GGA-PBE run on (110)-oriented orthorhombic Fe₂MnNi surface (Pmmm), 4.1 Å film finished: work function φ = 4.25 eV